Calculated properties

Crystal & Space group & System & Theory & Result \\
\hline
CuCd2AlS4 & I-4 & temperature: 300 & Boltzmann equation in r2SCAN & average κL at room temperature (BTE, r2SCAN) 5.42 W/m·K; κ_lat along the lowest-conductivity axis (T = 300 K, BTE, r²SCAN) 4.93 W/m·K; anisotropy factor κ_lat(max)/κ_lat(min) at room temperature from the BTE with the r2SCAN meta-GGA 1.15; mean relative spectral width of the phonon modes at room temperature from Boltzmann transport theory at the r²SCAN level 2.81 %; relative coherence contribution to the lattice thermal conductivity at room temperature (BTE, r2SCAN) 1.89 % \\
AgCuZnSnTe4 & I-4 & temperature: 300 & Boltzmann equation in r2SCAN & average κL at room temperature (BTE, r2SCAN) 3.45 W/m·K; κ_lat along the lowest-conductivity axis (T = 300 K, BTE, r²SCAN) 3.20 W/m·K; anisotropy factor κ_lat(max)/κ_lat(min) at room temperature from the BTE with the r2SCAN meta-GGA 1.12; mode-averaged phonon linewidth normalized by frequency at room temperature with the r2SCAN meta-GGA 2.1 %; relative coherence contribution to the lattice thermal conductivity at room temperature (BTE, r2SCAN) 2.33 % \\